SeV2 in P4/nmm
functional: HSE06+D3(BJ)
mean density of states in a window of roughly ±0.4 eV centred on EF: 0.482 states/eV per atom